Calculated properties

With MACE-MPA-0 (machine-learned potential), we obtain for the (11-20) facet of rhombohedral Cu3Zn [R-3m] (7.6 Å film) a surface energy of 1.3 J/m².

Calculations on the (001) facet of orthorhombic BaS2 [Cmcm] (12.0 Å film) with RPBE yield an E_vac − E_VBM of 3.8 eV.

Calculations on cubic Al4AsP3 [P-43m] with r2SCAN meta-GGA yield a hole eff. mass (directional harmonic avg.) of 0.335 m_0, an isotropic shear modulus μ (Hill approximation) of 49.69 GPa, a polycrystalline Young's modulus (Hill) of 125.2 GPa, a largest normal-mode wavenumber at the simulation cell's Brillouin-zone center of 427.3 1/cm, an alloy formation enthalpy from the F-43m parent compounds AlP and AlAs of 5.273 meV per atom and a VRH Poisson's ratio of 0.260.

Calculations on trigonal PtAuSn2 [P-3m1] with DFT (PBE) yield a V/N of 22 Å3/atom.

Calculations on a (100)-oriented film of WO2 (about 10 Å thick, with S for the outermost O) with DFT (PBE) yield a DOS near EF (about ±0.2 eV) of 0.341 states/eV per atom.

With DFT-LDA, we obtain for a neutral W antisite on the Mo site (site 1 of 2) in orthorhombic Mo3WS8 [Imm2] (24-atom cell) a calculated max. energy gap near EF of 0.855 eV and a calculated E_LUMO − E_HOMO of 0.855 eV.

With WC+SOC, we obtain for a (0001)-oriented film of Li5In4 (about 9 Å thick ({111} on the underlying cubic axes)) a DOS near EF (about ±0.2 eV) of 0.271 states/eV per atom.

With DFT-LDA, we obtain for the (11-20) surface of PtCoO2 [R-3m] (5.6 Å film) a magnetic moment of 0.2 Bohr magnetons per atom.

With AM05, we obtain for TiGaO3 [R3c] a magnetic moment of 0.2 Bohr magnetons per atom.

Calculations on a sheet of ScGe2SbSe5 [P3m1] (1 layer) with rev-vdW-DF2 (remark: doubtful) yield an E_vac − E_VBM of 5.1 eV.

Calculations on a Sc atom occupying a Ti lattice site in C54 TiSi2 (1 in 12) with DFT (PBEsol) yield a unit cell dimension a of 4.784 Å, a length of lattice vector b of 8.216 Å, a lattice parameter c of 8.556 Å, an average nearest-neighbor distance at the 10-coordinate dopant site of 2.711 Å and a volume change per atom of 1.228 %.

Calculations on a two-dimensional crystal of rhombohedral InS [R3m] (2 layers) with PBE+D3(BJ) yield a cleavage energy of 0.3 J/m².